Simulation summary

crystal  space group  method  result
La6CO2N3  C2/m, no. 12  r2SCAN  plasma energy 3.02 eV; square root of the mean-square Fermi velocity 5.98 ×10⁵ m/s; resistivity–mean free path product (ρλ) 32.9 ×10⁻¹⁶ Ω m²; minimum plasma frequency 2.83 eV; ωp,max 3.29 eV; figure of merit ρλ along the optimal transport axis 28.3 ×10⁻¹⁶ Ω m²
Sr5Bi2Te2S6  P-3m1, no. 164  r2SCAN shifted to the HSE06 gap + spin-orbit coupling  static index of refraction (electronic only) 3.01; ion-clamped dielectric constant 9.08; index of refraction n for 589 nm light 3.25; optical anisotropy Δn in the long-wavelength limit 0.335; birefringence Δn at 589 nm 0.020; direct absorption edge (α = 1 μm⁻¹) 0.72 eV